Calculated properties

HfZrO4 (Pban), La substituting for Zr, 1 in 4 / DFT-PBEsol / net magnetic moment of the simulation cell (spin only): 0.965 μB / max. atomic spin moment ms: 0.075 μB
orthorhombic ditantalum pentoxide (Cmmm, orthorhombic), (110) surface, thickness t = 11.1 Å / LAK / EA: 3.75 eV; vs measured: Ta2O5 (phase not stated): electron affinity 3.3 eV
TaNb2VO8 (P-1) / DFT-PBE / average distance d_avg from V to the 6 nearest atoms: 2.065 Å
PtRhTe4 (C2/m) / PBE+D3(BJ) / formation energy from the elements: -0.42 eV/atom
monoclinic ordered ZnSe0.5S0.25Te0.25 (Pm, monoclinic) / DFT-PBEsol / formation energy from the elements: -0.60 eV/atom
trigonal Sr3ZrTi2O9 (P-3m1, trigonal), neutral V_Sr (site 2 of 2), supercell size: 30 atoms, reference: pure elements / revTPSS (remark: doubtful: it includes the strain energy of another functional's geometry) / E_form: 8.81 eV
trigonal Ca2AsBr (P3m1, trigonal) / DFT-PBE (remark: doubtful) / me*: 0.74 m0
rhombohedral NaScO2 (R-3m, rhombohedral), Pb_Na, doped at 1 in 7, biaxially strained by +4.5% in the (0001) plane / DFT-HSE06 / calculated widest band gap in the vicinity of the Fermi level: 3.910 eV / calculated highest occupied to lowest unoccupied eigenvalue gap: 0.000 eV / net magnetic moment of the simulation cell (spin only): 1 μB / max. atomic spin moment ms: 0.191 μB
rhombohedral MgScGaO4 (R3m, rhombohedral), (11-20) surface, thickness t = 6.6 Å / revTPSS (remark: doubtful: it includes the strain energy of another functional's geometry) / surface energy: 1.22 J/m²
cubic barium boride (Pm-3m, cubic), Cs_Ba, sublattice concentration 1/4 / DFT-PBEsol / calculated highest occupied to lowest unoccupied eigenvalue gap: 0.000 eV
InGaAsSb (P3m1), (11-20) surface, 8.7 Å film / PW91 / valence band maximum below the vacuum level: 4.76 eV
orthorhombic ordered In0.25Ga0.75Sb0.75As0.25 (Amm2, orthorhombic) / WC / calculated band gap: 0.00 eV
orthorhombic Ni12Al2BiSb (Fmm2, orthorhombic) / DFT-PBEsol / length of lattice vector a: 8.292 Å / b: 10.41 Å / length of lattice vector c: 8.835 Å
orthorhombic MgZnSiO4 (Imma, orthorhombic), Al_Si, sublattice concentration 1/8 / DFT-r2SCAN / length of lattice vector a: 5.626 Å / b: 5.755 Å / length of lattice vector c: 8.487 Å / average of the 6 shortest interatomic distances from the doping site: 1.939 Å / relative change in mean atomic volume: 0.262 %
monoclinic VSn2S2Se4 (C2/m, monoclinic), sheet, 1-layer / PBE+D3(BJ) / E_vac − EF: 5.70 eV
GeSb2Se2Te2 (R3m) / rev-vdW-DF2 (remark: doubtful: the gap is so narrow that the bands may be inverted) / me*: 0.13 m0
orthorhombic ordered Hf0.5Ti0.5Si (Pmn2_1, orthorhombic), (100) surface, thickness t = 3.7 Å / DFT-PBE / density of electronic states g(E) within roughly 0.2 eV on either side of the Fermi level: 0.695 states/eV per atom
Al6P3SbAs2 (Pm) / DFT-r2SCAN / mean atomic volume: 22.6 Å³/atom
GeC2O6 (C222) / DFT-PBEsol / formation energy from the elements: -1.02 eV/atom
tetragonal ordered Hf0.5Zr0.5Se2 (I-4m2, tetragonal), (100) surface, thickness t = 7.9 Å / DFT-PBE (remark: doubtful: it includes the strain energy of another functional's geometry) / surface energy: 0.25 J/m²
monoclinic Mg3ZnCd2Te6 (Cm, monoclinic), (010) surface, thickness t = 13.6 Å / PBEsol+D3 / valence band maximum below the vacuum level: 5.46 eV
orthorhombic ordered Sc0.8Al0.2N (Immm, orthorhombic), (010) surface, thickness t = 6.7 Å / RPBE / EA: 2.78 eV
monoclinic SnMoS4 (Cm, monoclinic), sheet, 1-layer / DFT (LDA) / cleavage energy Ecl: 0.43 J/m²
orthorhombic Ti2WSi6 (C222, orthorhombic), (001) surface, thickness t = 12.9 Å / DFT-PBEsol / average nearest-neighbor distance ⟨dNN⟩: 2.545 Å / vertical distance between the film's topmost and bottommost nuclei: 10.88 Å / minimum interatomic distance: 2.517 Å